DFT results

## Y2Ru2BSi2 in C2/m, monoclinic, substitutional carbon impurity at the boron site (C(B)), 1-in-4 replacement
DFT (PBEsol) results
substitution energy: 0.16 eV

## Nb5W3 in P4/mmm, tetragonal, neutral antisite tungsten on the niobium sublattice (W(Nb)) (site 2 of 3), supercell of 32 atoms, under niobium-rich conditions
HSE06 hybrid DFT results
remark: doubtful: it includes the strain energy of another functional's geometry
energy of formation: -0.04 eV

## Hf2Pt2S3Se5, Te substituting for S (site 1 of 3) in a sheet, 1 in 9
DFT-LDA results
theoretical largest eigenvalue gap in the neighborhood of the Fermi level: 0.601 eV
theoretical energy of the lowest unoccupied state relative to the highest occupied state: 0.601 eV

## Ga7P2Sb5 in Cm, monoclinic, substitutional tin impurity at the gallium site (Sn(Ga)) (site 1 of 7), 1-in-21 replacement
HSE06 hybrid DFT results
theoretical energy of the lowest unoccupied state relative to the highest occupied state: 0.000 eV

## ordered Hf0.5Zr0.5Ge in R-3m, rhombohedral, neutral antisite hafnium on the zirconium sublattice (Hf(Zr)), 28-atom host supercell
DFT (PBEsol) results
density of electronic states g(E) within roughly 0.4 eV on either side of the Fermi level: 0.268 states/eV per atom

## RhNi3 in Pm-3m, (111) surface, 8.2 Å film
DFT-LDA results
theoretical energy gap: 0.00 eV

## TiHf2NbO8 in Cmmm, orthorhombic
HSE06 hybrid DFT results
theoretical largest eigenvalue gap in the neighborhood of the Fermi level: 2.069 eV
theoretical energy of the lowest unoccupied state relative to the highest occupied state: 1.851 eV
largest atomic spin magnetic moment: 0.752 Bohr magnetons

## TaRhCu2 in I-4m2, tetragonal, neutral copper-site vacancy (V(Cu)) (site 2 of 2), 36-atom host supercell
HSE06 hybrid DFT results
density of electronic states g(E) within roughly 0.4 eV on either side of the Fermi level: 0.353 states/eV per atom